Computed values

NaAgIn2S4 in I-4, on the lattice of NaAgGa2S4 / DD-RSH-CAM / calculated E<sub>g</sub>: 3.05 eV
CoTaGe in F-43m, cubic / DD-r2SCANH+SOC / calculated E<sub>g</sub>: 1.62 eV